DFT-r2SCAN run on Hf9CdSn2 (P4/mmm) finished: magnetic moment = 0.0 μB per atom
r2SCAN+rVV10 with HSE06 band edges run on film of SrPd₂ (100) on CaZrO₃ (010), fit 2 (remark: this method failed a lab check: a barrier's change between two metals on one substrate) finished: electron barrier = 2.11 eV, hole barrier = 3.52 eV
r2SCAN+rVV10 run on CaO (100) covered by Mg (101̄1) (remark: this method failed a lab check: work of separation) finished: work of separation = 0.575 J/m²
DFT-HSE06 run on Hf₃O₈Pd (P2, monoclinic) finished: calculated band gap = 2.7 eV
r2SCAN+rVV10 run on InF₃ (011̄2) covered by HfRu (110) (remark: this method failed a lab check: work of separation) finished: work of separation = 2.10 J/m²
r2SCAN with hybrid band edges run on GaN covered by a-AlGaO₃ (remark: a learned potential made the glass; this method failed a lab check: barrier for electrons) finished: electron barrier = 1.22 eV
r2SCAN+rVV10 run on cubic HfO₂ (111) covered by Li₂O (111) finished: work of separation = 0.387 J/m², shortest distance across = 2.33 Å, interface dipole = -0.319 eV
r2SCAN+rVV10 run on SrSnO₃ (001) covered by Hf (101̄1) finished: shortest distance across = 1.98 Å, interface dipole = 0.472 eV
DFT-r2SCAN run on Hf₃OTa (Pm3̄m, cubic) finished: mass that the first step takes up as Mg = 1.7 %
r2SCAN+rVV10 run on R-3m Sb(0001) on Fm-3m PbF2(111), fit 2 finished: shortest distance across = 3.22 Å, interface dipole = -0.117 eV
r2SCAN+rVV10 with HSE06 band edges run on ScAlN₂ (010) [wurtzite (10-10)]/trigonal Pr₂O₃ (0001) junction (remark: 4f levels left out) finished: valence offset (film less substrate) = 1.73 eV, conduction offset (film less substrate) = 0.741 eV
r2SCAN+rVV10 run on Y₃TaO₇ (110) covered by Ge₂Sb₂Te₅ (0001) finished: work of separation = 0.398 J/m², shortest distance across = 2.80 Å, interface dipole = -0.194 eV
HSE06 with r2SCAN's spin-orbit shift run on 1L-SiH/1L-PtO₂ (remark: unreliable, as it has next to no gap) finished: calculated lower sheet's gap = 3.43 eV, calculated upper sheet's gap = 2.91 eV
r2SCAN+rVV10 with HSE06 band edges run on Cu₂CdSnS₄ (001)/CaF₂ (110) junction finished: valence offset (film less substrate) = 4.38 eV, conduction offset (film less substrate) = -4.04 eV
DFT-r2SCAN run on Co/Cu finished: interface energy = 0.438 J/m², work of separation = 3.53 J/m²
r2SCAN+rVV10 run on two-layer NiSe₂ (remark: this method failed a lab check: work of separation) finished: work of separation = 0.431 J/m²